DFT results

When CNaO3 (phase not stated) is measured, the refractive index is 1.516 (single crystal, greatest principal value, immersion). Calculations on CNaO3 [R-3c] with DFT-PBEsol yield a reflectance at 589 nm of 26.30 %, a refractive index at 589 nm of 1.571, an extinction coefficient at 589 nm of 1.385, a refractive index at 193 nm of 1.705 and an extinction coefficient at 193 nm of 0.012.
With DFT-PBEsol, we obtain for AuF2Na [P6_3/mmc] (remark: doubtful: two programs disagree under PBEsol) a reflectance at 589 nm of 26.24 % and an extinction coefficient at 589 nm of 0.818.
With DFT (LDA), we obtain for AgRhSe2 [R-3m] a reflectance at 589 nm of 53.84 %, a refractive index at 589 nm of 3.318, an extinction coefficient at 589 nm of 3.179, a refractive index at 193 nm of 1.558 and an extinction coefficient at 193 nm of 1.571.
Calculations on LiSr2NS [P4/mmm] (on the lattice of LiCa2NS) with DFT-PBEsol yield a reflectance at 589 nm of 20.43 %, a refractive index at 589 nm of 2.525, an extinction coefficient at 589 nm of 0.518, a refractive index at 193 nm of 2.153 and an extinction coefficient at 193 nm of 1.424.